titanium silicon carbide [P6₃/mmc], V_Ti–H complex, the lowest of the inequivalent Ti sites, H next to 3 Ti, one Si atom moved from its own site to a site of Ti
functional: r2SCAN
d_min(H-Ti): 1.95 Å
H–vacancy distance (vacancy on the nearest ideal Si site): 1.17 Å